Computed values

crystal; functional; remark; conduction offset (film less substrate) [eV]
Bi2O2Te(101) on AlP(110); r2SCAN+rVV10 with HSE06 band edges; -; -1.48
SnO(001) on Bi4Ge3O12(100); r2SCAN+rVV10 with HSE06 band edges; this method missed its lab check; -1.19